Within DFT-HSE06, tin(IV) sulfide (R3̄m) is found to have a computed band gap of 1.96 eV. When SnS2 (P-3m1) is measured, the band gap is 2.2 eV (n-type).
a ZrFe₄Si₂(021) slab (Pnnm) was studied in DFT-r2SCAN, where its work function equals 4.14 eV.
Sr₄As₂Te (I4̄2d) was studied in r2SCAN+rVV10, where its volume equals 31.4 Å³/atom.
Within DFT-r2SCAN, Ba₂MgTe₃ (Pnma) is found to have an energy of formation of -1.76 eV/atom.
Nd3Cu2Hf(PO4)(SO4)3(TeO3)4 (P1) was studied in r2SCAN+U, where its shear modulus equals 31 GPa and its Young's modulus equals 78 GPa.
Within DFT-r2SCAN, Hf₂ZrC₂OF (R3m) is found to have a volume of 12.3 Å³/atom.
Within DFT-r2SCAN, HfPtSi (Pnma) is found to have a density of 13.90 g/cm³, an energy above competing phases of -97 meV/atom, a cohesive energy of 6.73 eV/atom and a states at Fermi level of 0.07 per eV per atom.
Within DFT-r2SCAN, V2NiPt5 (P4/mmm) is found to have a largest atomic moment of 1.90 μB, a magnetisation of 0.24 T, a size of the spin polarisation at Fermi level of 85 % and a lead of parallel spins over the best other order of 29 meV per magnetic atom.
Within DFT-r2SCAN, Zr₅Ge₃ (P6₃/mcm) is found to have a shear modulus of 80 GPa and a Young's modulus of 200 GPa.
Within DFT-r2SCAN, W₂₈Tc₄Si₇ (P4mm) is found to have a net moment of 0.00 μB/atom.
The (100) surface of Cu11Au7Si2 (C2) was studied in DFT-r2SCAN, where its surface energy equals 1.20 J/m2.
a PbLa₇GaAl₇O₂₄(112̄0) slab (R3) was studied in DFT-r2SCAN (remark: may be polar), where its surface energy equals 1.47 J/m2.
Within DFT-r2SCAN, ordered SrZr₀.₅Ti₀.₅O₃ (P2₁/c) is found to have a volume of 12.9 Å³/atom.
Within r2SCAN+rVV10, CaGa₂Sb₂ (R3̄m) is found to have an energy of formation of -0.54 eV/atom.
Within DFT-HSE06, Ca₄TeO₇ (P2₁) is found to have a computed least direct gap of 5.03 eV, a density of 4.07 g/cm³ and an energy above competing phases of 48 meV/atom.
Within DFT-r2SCAN, the (130) surface of CrTi2N3 (Immm) is found to have a work function of 3.24 eV.
BaPd2Si2 (P4/mmm) was studied in DFT-r2SCAN, where its energy of formation equals -0.65 eV/atom.
W₁₂C₁₂H (P6̄m2) was studied in DFT-r2SCAN, where its volume equals 10.1 Å³/atom.
ordered LiIn₀.₅Ga₀.₅SiTeSe₃ (P1) was studied in r2SCAN+rVV10, where its volume equals 26.1 Å³/atom.
Within DFT-HSE06, LiMgScTe3 (P-31m) is found to have a computed least direct gap of 1.73 eV.
RbGaTe₂ (I4̄2d) was studied in r2SCAN+rVV10, where its shear modulus equals 10 GPa and its Young's modulus equals 27 GPa.
Mg₂IrGa (P6₃/mmc) was studied in DFT-r2SCAN, where its density equals 7.42 g/cm³, its energy above competing phases equals -39 meV/atom, its cohesive energy equals 3.85 eV/atom and its states at Fermi level equals 0.52 per eV per atom.
LaPd3S4 (Pm-3n) was studied in DFT-r2SCAN, where its density equals 6.28 g/cm³, its energy above competing phases equals -40 meV/atom, its cohesive energy equals 4.63 eV/atom and its states at Fermi level equals 0.44 per eV per atom.
Within DFT-r2SCAN, Ti₃Ta₅Ir₈Cu₃Si₈ (Amm2) is found to have a shear modulus of 68 GPa and a Young's modulus of 184 GPa.
Within DFT-r2SCAN, a Ta₇Nb₁₂N₂₀(0001) slab (P6₃/mmc) is found to have a surface energy of 2.75 J/m2.
a Sm₅Ag₂Sb(114) slab (I4/mcm) was studied in r2SCAN+rVV10, where its work function equals 3.23 eV.
NaBa₂Sr₂SiS₄ (I4̄) was studied in DFT-HSE06, where its computed band gap equals 2.12 eV.
Within DFT-r2SCAN, a Zn₂OSe(102) slab (I4̄2d) is found to have an ionization energy of 5.88 eV.
TiVCo₂SnBi (P4̄m2) was studied in DFT-r2SCAN, where its volume equals 16.9 Å³/atom.
WMn2Pt5 (Cmmm) was studied in DFT-r2SCAN, where its shear modulus equals 103 GPa and its Young's modulus equals 268 GPa.
BaSnTeO₆ (P312) was studied in DFT-r2SCAN, where its volume equals 15.9 Å³/atom.
Within DFT-r2SCAN, Ta₃Co₁₆ (P6₃/m) is found to have a bulk modulus of 204 GPa.